With r2SCAN+rVV10, we obtain for the reaction HfCp(NMe2)3 → C11H22HfN3* + H* (by C-H scission; HfCp(NMe2)3 = (cyclopentadienyl)tris(dimethylamido)hafnium) at a full inhibitor layer of isopropanol (bound by iPrOH → C3H7O* + ½ H2; 3.8 per nm²) on bare Ru(0001) (1.57 nm² cell) (remark: not checked against measurements; the inhibitors move aside, over an unknown barrier) a transition-state energy (relative to the separated reactants) of 0.34 eV, an activation barrier (from the adsorbed state) of 1.01 eV, a shift of the transition-state energy by the inhibitor (inhibited less uninhibited surface, each at its best site) of 3.40 eV and a reaction energy (from the separated reactants to the adsorbed products) of -0.39 eV.
Calculations on the reaction [C6H5S]* + Mo(CO)6 → [C6H5S]Mo(CO)5* + CO at a full inhibitor layer of benzenethiol (bound by PhSH + NH2* → C6H5S* + NH3; 3.4 per nm²) on a-Si₃N₄ with 4.3 NH₂/nm² and 4.3 NH/nm² (slab cell with a surface area of 1.16 nm²) with r2SCAN+rVV10 (remark: not checked against measurements; an unconfirmed saddle; its edge-sharing tetrahedra may be unusually reactive; one patch of a glass that a learned potential made; the slab has a lower form) yield a transition-state energy (relative to the separated reactants) of 2.23 eV and an activation barrier (from the adsorbed state) of 2.70 eV.
With HSE06-D3(BJ)//r2SCAN+rVV10, we obtain for the reaction O-[C3H9Si]* + CoCp2 → O-Co(C5H5)* + [C3H9Si]C5H5 (CoCp2 = bis(cyclopentadienyl)cobalt) at a full inhibitor layer of (dimethylamino)trimethylsilane (bound by SiMe3(NMe2) + H* → SiC3H9* + C2H7N; 0.7 per nm²) on methyl-functionalized amorphous SiO₂ (model of SiOCH) with 2.8 Si-CH₃/nm² and 1.4 OH/nm² (slab cell with a surface area of 1.45 nm²) (remark: not checked against measurements; a higher saddle may lie on the way; from a constrained structure, not a true saddle; one patch of a glass that a learned potential made; the slab may have a lower form) a transition-state energy (relative to the separated reactants) of 2.54 eV and an activation barrier (from the adsorbed state) of 3.21 eV.
Calculations on the reaction Hf(NMe2)4 → C8H23HfN4* + H* (by C-H scission; Hf(NMe2)4 = tetrakis(dimethylamido)hafnium) at a full inhibitor layer of butanethiol (bound by BuSH → C4H9* + S* + ½ H2; 2.7 per nm²) on clean W(110) surface (slab cell with a surface area of 1.48 nm²) with optB88-vdW//r2SCAN+rVV10 (remark: not checked against measurements) yield a transition-state energy (relative to the separated reactants) of -0.46 eV, an activation barrier (from the adsorbed state) of 0.63 eV, a shift of the transition-state energy by the inhibitor (inhibited less uninhibited surface, each at its best site) of 2.46 eV and a reaction energy (from the separated reactants to the adsorbed products) of -0.81 eV.